Simulation summary

KNaTl2Cl8 (space group I-4), -3% uniaxial strain along [100] / r2SCAN / calculated E_gap: 2.54 eV
Au1 Br2 Cl1 K2 Rb2 (space group P2/m) / HSE06 / calculated E_gap: 3.72 eV
TiVCr2N4 (space group Pmm2), at 4.5 GPa / mBEEF (remark: doubtful) / calculated E_gap: 0.00 eV
Ge1 Hf2 O8 Sn1 (space group Cmmm) / DD-RSH-CAM / calculated E_gap: 4.94 eV